| crystal | symmetry | theory | high-frequency dielectric constant ε_∞ (r2SCAN) |
|---|---|---|---|
| In2CuAgS4 | I-4 | r2SCAN | 8.07 |